DFT results

La1 Li1 O6 Ru2 (space group P4/mmm), external pressure of 20 GPa by SCAN -> density of states within about 0.2 eV of the Fermi energy 0.229 states/eV per atom